BAl2N3 in #36 by DFT (PBEsol) => calculated E_gap 4.5 eV
Bi2AlIn in #160 by HSE06 hybrid DFT => calculated E_gap 0.0 eV
Al2Pt3Sc in #123, on the lattice of ScIr3Al2 by DFT (PBEsol) => calculated E_gap 0.0 eV
AgCs2GaF6 in P-3m1 by HSE06 hybrid DFT => calculated E_gap 5.2 eV
Zn2Li2Na2SeS3 in #8 by HSE06 hybrid DFT => calculated E_gap 2.5 eV
GaCoRuTi in #216 by HSE06 hybrid DFT (remark: doubtful) => calculated E_gap 0.5 eV
In5PAs3Sb in #160 by vdW-DF3-opt2 => calculated E_gap 0.0 eV
Mg2Cd2HgSeTe4 in Cm, -3% biaxial strain in the (010) plane by r2SCAN meta-GGA => calculated E_gap 1.1 eV
NiScC2 in #38, on the lattice of LaNiC2 by HSE06 hybrid DFT => calculated E_gap 0.0 eV
InTaS2 in #187, +1.2% uniaxial strain along [0001] by HSEsol => calculated E_gap 0.0 eV
Zr2CO in R-3m, -1% uniaxial strain along [0001] by r2SCAN meta-GGA => calculated E_gap 0.0 eV
TaSrN2 in #166 by HSEsol+SOC => calculated E_gap 0.0 eV
Sc4InGa in Amm2 by HSE06 hybrid DFT => calculated E_gap 0.0 eV
In2BNP2 in #8, on the lattice of Ga2BNP2 by r2SCAN meta-GGA => calculated E_gap 0.0 eV
Tl2NaKI4 in #10, +3% uniaxial strain along [100], other dimensions held by GW (G0W0 from r²SCAN) => calculated E_gap 4.5 eV
Ti4TaV3Mn2 in Amm2 by HSE03+SOC => calculated E_gap 0.0 eV